Calculated properties

At the PET-OMAD-S (machine-learned potential) level, indium gallium aluminum arsenide (InGaAl5As7) (space group R3m) shows an elastic tensor component C44 of 29.50 GPa, an isotropic Poisson ratio (VRH) of 0.276, an estimated Vickers hardness (empirical correlation) of 5.110 GPa, a speed of sound (longitudinal, polycrystalline) of 5.077 km s⁻¹, a transverse elastic wave velocity in the polycrystal of 2.825 km s⁻¹ and a Debye characteristic temperature from elastic data of 326.5 K. According to MACE-MPA-0 (machine-learned potential), palladium nickel selenide (Pd9Ni2Se) (space group P4/mmm) has an elastic tensor component C44 of 52.89 GPa, an isotropic Poisson ratio (VRH) of 0.370, a speed of sound (longitudinal, polycrystalline) of 4.303 km s⁻¹, a transverse elastic wave velocity in the polycrystal of 1.956 km s⁻¹ and a Debye characteristic temperature from elastic data of 267.0 K. According to PET-OMAD-S (machine-learned potential), AuCu2AsSe4 (space group P-42m) has an elastic tensor component C44 of 23.45 GPa, an isotropic Poisson ratio (VRH) of 0.333, a speed of sound (longitudinal, polycrystalline) of 3.329 km s⁻¹, a transverse elastic wave velocity in the polycrystal of 1.667 km s⁻¹ and a Debye characteristic temperature from elastic data of 206.7 K. At the PET-OMat-S (machine-learned potential) level, B3Al5As3Sb5 (space group R3m) shows an elastic tensor component C44 of 31.15 GPa, an isotropic Poisson ratio (VRH) of 0.270, an estimated Vickers hardness (empirical correlation) of 5.188 GPa, a speed of sound (longitudinal, polycrystalline) of 4.955 km s⁻¹, a transverse elastic wave velocity in the polycrystal of 2.782 km s⁻¹ and a Debye characteristic temperature from elastic data of 322.2 K.